In3Al2AsSb4 [C2]
functional: r2SCAN
mh* (harmonic average over directions): 0.113 m_e

CaYCuTe3 [P2_1/m]
functional: r²SCAN+rVV10+SOC
mh* (harmonic average over directions): 0.444 m_e

Zn3CdHg2S6 [P1]
functional: LDA
mh* (harmonic average over directions): 0.228 m_e

Hf3ZrSe4H8 [R3m]
functional: PBEsol
remark: doubtful: the gap is so narrow that the bands may be inverted
mh* (harmonic average over directions): 0.049 m_e